{"compound": "gas-phase dissociative electron attachment e⁻ + Ta(NtBu)Br2 → Ta(NtBu)Br⁻ + Br", "method": "ωB97M-V//ωB97X-D3(BJ)", "remark": "not checked against measurements; includes a large, rough spin-orbit shift", "thermochemical threshold at 0 K [eV]": 2.72}
{"compound": "gas-phase dissociative electron attachment e⁻ + BF3(OMe2) → BF3⁻ + Me2O", "method": "B2GP-PLYP-D3(BJ)//ωB97X-D3(BJ)", "remark": "not checked against measurements", "thermochemical threshold at 0 K [eV]": 1.17}